Within r²SCAN, the V-Ir compound VIr₂ (#63) is found to have an electronic density of states near the Fermi level (within about 0.2 eV) of 0.903 states/eV per atom.
Within r²SCAN+D3(BJ), calcium germanide (CaGe₂) (#136) is found to have an electronic density of states near the Fermi level (within about 0.2 eV) of 0.279 states/eV per atom.
Within PBEsol+SOC, the Ni-Cu compound NiCu₄ (#139) is found to have an electronic density of states near the Fermi level (within about 0.2 eV) of 0.541 states/eV per atom.
Within HSE, the Mo-Cr compound Mo₈Cr (#139) ((001) in-plane biaxial strain of +2%, no out-of-plane cell relaxation) is found to have an electronic density of states near the Fermi level (within about 0.2 eV) of 0.457 states/eV per atom.
Within MS0, the Co-Ga compound Co₂Ga₃ (#164) is found to have an electronic density of states near the Fermi level (within about 0.2 eV) of 0.820 states/eV per atom.
lanthanum lead oxide (La₄Pb₂O) (#139) (using the La₄Sn₂O cell parameters) was studied in r²SCAN (remark: doubtful: the average over energy may be far from the value at the Fermi level itself, and can even change the other way), where its electronic density of states near the Fermi level (within about 0.2 eV) equals 1.181 states/eV per atom.
Within r²SCAN, rocksalt InSb (#225) is found to have an electronic density of states near the Fermi level (within about 0.2 eV) of 0.607 states/eV per atom and an average electron speed at the Fermi level of 9.828 10⁵ m/s.
nickel sulfide (NiS₂) (#186) (under uniaxial strain of -2.4% in the [112̄0] direction) was studied in optB86b-vdW, where its electronic density of states near the Fermi level (within about 0.2 eV) equals 0.364 states/eV per atom.
Within LDA (VWN), BiNiPdSrSb (#129) is found to have an electronic density of states near the Fermi level (within about 0.2 eV) of 0.536 states/eV per atom.
Within GGA-PBEsol, the Fe-Pt-Pd-Ir compound Fe₂PtPd₃Ir₂ (#47) (using the Fe₂PtPd₃Ni₂ cell parameters) is found to have an electronic density of states near the Fermi level (within about 0.2 eV) of 1.118 states/eV per atom, a spin polarization near the Fermi level of -17.09 % and a largest on-site spin moment of 2.958 μB.
Ag4InGa5 (Cm) was studied in r²SCAN, where its electronic density of states near the Fermi level (within about 0.2 eV) equals 0.303 states/eV per atom.
Within r²SCAN, the U-Co-Pt-Ga compound U₂CoPtGa (#26) is found to have an electronic density of states near the Fermi level (within about 0.2 eV) of 1.148 states/eV per atom, a spin polarization near the Fermi level of 28.99 % and a largest on-site spin moment of 1.709 μB.
Sc6CSb (R-3) was studied in r²SCAN+SOC, where its electronic density of states near the Fermi level (within about 0.2 eV) equals 1.195 states/eV per atom.
Within GGA-PBEsol, Al (#225) is found to have an electronic density of states near the Fermi level (within about 0.2 eV) of 0.387 states/eV per atom, an average electron speed at the Fermi level of 14.78 10⁵ m/s, a G_VRH of 35.13 GPa, a VRH Young's modulus of 92.35 GPa, a ν_VRH of 0.315 and a longitudinal acoustic velocity (polycrystalline average) of 6.858 km/s. Experimentally, it has a shear modulus of 26.2 GPa (high purity, annealed), a Young's modulus of 70.6 GPa, a Poisson's ratio of 0.345 (293 K, isotropic aggregate) and a longitudinal speed of sound of 6320 m/s (acoustic wave velocities).
Within r²SCAN, NbHf₃CN₃ (#38) is found to have an electronic density of states near the Fermi level (within about 0.2 eV) of 0.290 states/eV per atom.
Within GGA-PBEsol, yttrium palladium zinc silicide (Y₂Pd₃ZnSi₄) (#115) is found to have an electronic density of states near the Fermi level (within about 0.2 eV) of 0.299 states/eV per atom.
Within GGA-PBEsol, the Ta-Ni compound TaNi₇ (#225) is found to have an electronic density of states near the Fermi level (within about 0.2 eV) of 1.273 states/eV per atom, a spin polarization near the Fermi level of -26.23 % and a largest on-site spin moment of 0.369 μB.
ZrTiCN (#160) was studied in LDA, where its electronic density of states near the Fermi level (within about 0.2 eV) equals 0.297 states/eV per atom and its average electron speed at the Fermi level equals 6.660 10⁵ m/s.
Within HSE, the Cs-Na-Mg-Pb compound CsNaMgPb (#40) (under uniaxial strain of +1.5% in the [001] direction) (remark: doubtful: the average over energy may be far from the value at the Fermi level itself, and can even change the other way) is found to have an electronic density of states near the Fermi level (within about 0.2 eV) of 0.208 states/eV per atom.
the Ni-Au compound Ni₅Au (#123) was studied in GGA-PBEsol, where its electronic density of states near the Fermi level (within about 0.2 eV) equals 1.590 states/eV per atom, its spin polarization near the Fermi level equals -75.17 %, its G_VRH equals 78.98 GPa, its VRH Young's modulus equals 210.9 GPa, its elastic tensor component C11 equals 331.6 GPa and its elastic tensor component C12 equals 141.5 GPa.
Within r²SCAN+D3(BJ)-ATM, Zr5Al2Ge3 (R-3m) is found to have an electronic density of states near the Fermi level (within about 0.2 eV) of 0.451 states/eV per atom.
Cr3Si-type AlNb₃ was studied in rVV10, where its electronic density of states near the Fermi level (within about 0.2 eV) equals 1.584 states/eV per atom.
Within N12, the V-Mn-Ir-Ni compound VMnIrNi (#47) (remark: doubtful) is found to have an electronic density of states near the Fermi level (within about 0.2 eV) of 0.836 states/eV per atom, an average electron speed at the Fermi level of 3.197 10⁵ m/s, a spin polarization near the Fermi level of 3.40 % and a largest on-site spin moment of 1.707 μB.
potassium palladium phosphide (K₄PdP₂) (#166) was studied in r²SCAN-L, where its electronic density of states near the Fermi level (within about 0.2 eV) equals 0.964 states/eV per atom.
vanadium iridium nitride (V₃IrN) (#221) was studied in GGA-PBEsol, where its electronic density of states near the Fermi level (within about 0.2 eV) equals 0.786 states/eV per atom.
lutetium tin oxide (LuSnO) (#129) was studied in SCAN+rVV10, where its electronic density of states near the Fermi level (within about 0.2 eV) equals 0.185 states/eV per atom.
Ti3Ga4 (Immm) (-1% uniaxial strain along [100]) was studied in GGA-PBEsol, where its electronic density of states near the Fermi level (within about 0.2 eV) equals 0.515 states/eV per atom, its strain energy per atom equals 0.851 meV atom⁻¹ and its axial stress under uniaxial loading (tensile positive) equals -1.229 GPa.
strontium platinum germanide (SrPtGe₃) (#107) ((001) plane strained biaxially by -3%) was studied in GGA-PBEsol, where its electronic density of states near the Fermi level (within about 0.2 eV) equals 0.284 states/eV per atom, its strain energy per atom equals 13.96 meV atom⁻¹ and its direction-averaged in-plane stress σip (positive for tension) equals -3.949 GPa.
Within r²SCAN+SOC, Ti3Cr2C2N3 (I4mm) is found to have an electronic density of states near the Fermi level (within about 0.2 eV) of 0.247 states/eV per atom, a largest on-site spin moment of 2.776 μB and a largest orbital moment magnitude on any atom of 0.025 μB.
LaC2 (C2/m) (on the lattice of YC2) was studied in HSE, where its electronic density of states near the Fermi level (within about 0.2 eV) equals 0.098 states/eV per atom.
SrPdSi2 (Cmcm) was studied in LDA, where its electronic density of states near the Fermi level (within about 0.2 eV) equals 0.444 states/eV per atom.
the Mn-Fe-Ni compound MnFe₅Ni₂ (#139) was studied in GGA-PBEsol, where its electronic density of states near the Fermi level (within about 0.2 eV) equals 1.410 states/eV per atom, its spin polarization near the Fermi level equals -30.18 %, its largest on-site spin moment equals 2.459 μB, its magneto-crystalline anisotropy energy per atom (positive values indicate an easy axis) equals -0.080 meV atom⁻¹, its MAE density (easy axis if positive) equals -1.169 MJ/m³ and its local orbital moment on the most magnetic species equals 0.046 μB.